compound; space group; case; method; result
SrRh6GeAs3; P-6m2; neutral Sr interstitial, 33-atom cell; HSE06; D(E) averaged from about 0.4 eV below to about 0.4 eV above E_F 0.335 states/eV per atom
WHfSi; #62; Au substitutional on Hf (Au(Hf)), 1 in 8; r2SCAN; D(E) averaged from about 0.4 eV below to about 0.4 eV above E_F 0.331 states/eV per atom
TiPd2; I4/mmm; Pb substituting for Pd, 1 in 18; r²SCAN+rVV10; D(E) averaged from about 0.4 eV below to about 0.4 eV above E_F 0.506 states/eV per atom
Cr₄Nb₃TaB₈; #8; -; r2SCAN; "D(E) averaged from about 0.4 eV below to about 0.4 eV above E_F 0.479 states/eV per atom; enthalpy of mixing ΔH_mix from the Amm2 end members NbCrB₂ and TaCrB₂ -0.307 meV/atom"
RhCoZnAl; F-43m; neutral Zn vacancy, 32-atom cell; OFR2; D(E) averaged from about 0.4 eV below to about 0.4 eV above E_F 0.776 states/eV per atom
AlFe₃Sc₂; #194; -; LDA; "D(E) averaged from about 0.4 eV below to about 0.4 eV above E_F 1.071 states/eV per atom; spin polarization near the Fermi level -15.08 %; largest atomic spin magnetic moment 1.435 Bohr magnetons"
Zn₄PdIr₂; #139; Cu substitutional on Pd (Cu(Pd)), 1 in 4; HSE06; D(E) averaged from about 0.4 eV below to about 0.4 eV above E_F 0.189 states/eV per atom
Ta3NbZn4; I4mm; -; HSE03; "D(E) averaged from about 0.4 eV below to about 0.4 eV above E_F 0.686 states/eV per atom; enthalpy of mixing ΔH_mix from the P4/nmm end members TaZn and NbZn -1.118 meV/atom"